Task: estimate the LDA on r²SCAN+rVV10 geometries result for a freestanding (210)-oriented antipolar Pbca Hf0.5Zr0.5O2 thin film with a thickness of 8 cation layers (orientation given in the axes of a 10.0 × 5.2 × 5.1 Å cell, Hf planes alternating with Zr planes, 3 H2O per surface, in-plane cell area 73 Å²) (remark: the same calculation in r2SCAN+rVV10 missed its lab check).
Answer: γ_surf (mean of both faces, relative to the crystal and free H2O at 0 K) 0.45 J m-2 and adsorption energy per H2O relative to the bare film (negative if favorable) -2.030 eV

Q: What does one-shot HSE06 on r²SCAN+rVV10 orbitals and geometries give for a free-standing (100) slab of nonpolar orthorhombic (Pbcn) HfO2 with 6 cation layers (hkl for a 4.9 × 5.7 × 5.2 Å cell, ε_biax = -3%, bare) (remark: not checked against measurements; it may have no barrier to the lower form; only metastable)?
A: The γ_surf (mean of both faces, relative to the equally strained crystal) is 2.19 J m-2 and the total energy minus that of the strain-free bulk P21/c structure is 752.0 meV per cation.